Simulation summary

r2SCAN+rVV10 run on 1L MoTe2 in contact with TaSe2 finished: unrelaxed separation energy per unit area = 0.342 J/m², equilibrium interlayer distance d_eq = 3.46 Å, contact work function = 5.620 eV, change in vacuum level upon adsorption of the 2D material = -0.558 eV
HSE06 + spin-orbit coupling run on interface of Si0.53125Ge0.375Sn0.09375 with Ge grown on Ge(110) finished: conduction band offset ΔE_c (positive if lower in Si0.53125Ge0.375Sn0.09375) = 0.156 eV, valence band offset ΔE_v (positive if lower in Ge) = -0.275 eV, calculated band gap E_g of Si0.53125Ge0.375Sn0.09375 = 0.835 eV, calculated band gap E_g of Ge = 0.716 eV
r2SCAN+rVV10 with HSE06 band edges run on Fe(110) (Im-3m)/Sm2O2Te(103) (I4/mmm) (remark: this method failed a lab check: a barrier's change between two metals on one substrate; 4f levels left out) finished: Schottky barrier height for electrons = 0.41 eV, Schottky barrier height for holes = 1.61 eV
r2SCAN+rVV10 run on InGaSb2(100) (P-4m2) [zincblende (110)]/CdSe(110) (F-43m) (remark: not checked against measurements) finished: valence band offset ΔE_v (positive if lower in CdSe) = 1.37 eV, conduction band offset ΔE_c (positive if lower in CdSe) = 0.31 eV
r2SCAN+rVV10 with HSE06 band edges run on 1L GaS in contact with Sc(10-10) (remark: the sheet didn't stay whole; this method failed a lab check: a barrier's change between two contacts, against spectra) finished: Schottky barrier height for electrons = 1.994 eV, Schottky barrier height for holes = 1.28 eV
r²SCAN run on crystalline TaAlN2/HfSiO4 interface, with 7 O/nm² at the interface (remark: a learned potential made the glass; this method failed its lab check) finished: effective work function (EWF) = 4.277 eV
r2SCAN+rVV10 run on Sn(110) (I41/amd) covered by Fe(110) (Im-3m) finished: work of separation (WoS) = 2.52 J/m², minimum distance across the interface d_min = 2.55 Å, CPD = 0.31 eV
r2SCAN+rVV10 with HSE06 band edges run on GeTe(100) (Fm-3m)/Ba3TiS5(001) (I4/mcm) finished: valence band offset ΔE_v (positive if lower in Ba3TiS5) = 1.06 eV, conduction band offset ΔE_c (positive if lower in Ba3TiS5) = -0.87 eV
r²SCAN run on NbAu2/AlN(0001) Schottky junction finished: γ_int = 1.94 J/m²
HSE06 + spin-orbit coupling run on interface of AlxGa1−xAs (x = 0.4375) with Si1−xGex (x = 0.90625) grown on Ge(110) (remark: this method failed a lab check: barrier for electrons) finished: conduction band offset ΔE_c (positive if lower in Al0.4375Ga0.5625As) = -0.348 eV
r2SCAN+rVV10 run on Al(111)/rock salt-type MgO(001) interface finished: interlayer distance at the interface = 2.61 Å
dielectric-dependent PBE0 run on InAs covered by Mg0.8Sc0.2O0.94N0.1 (remark: a learned potential made the glass; this method failed its lab check) finished: calculated energy gap of the insulator = 4.706 eV
r2SCAN+rVV10 with HSE06 band edges run on CuI(10-10) (P63mc)/Ga2Te5(100) (I4/m) finished: valence band offset ΔE_v (positive if lower in Ga2Te5) = 0.65 eV, conduction band offset ΔE_c (positive if lower in Ga2Te5) = 1.75 eV
r2SCAN with HSE06 band edges run on Gd3Si5/Si(111) Schottky junction, with As segregated at the interface (remark: this method failed its lab check; 4f levels left out) finished: Schottky barrier height for electrons = 0.19 eV, Schottky barrier height for holes = 0.93 eV
r²SCAN run on Pt2Ga3/GaN(0001) Schottky junction finished: γ_int = 1.44 J/m²
HSE06 + spin-orbit coupling run on interface of AlP with GaP grown on Al0.5Ga0.5P(001) finished: conduction band offset ΔE_c (positive if lower in AlP) = 0.572 eV, valence band offset ΔE_v (positive if lower in GaP) = -0.617 eV, calculated band gap E_g of AlP = 2.227 eV, calculated band gap E_g of GaP = 2.182 eV; vs experiment: the interface of AlP with GaP (zincblende): valence band offset 0.55 eV (GaP's edge is the higher)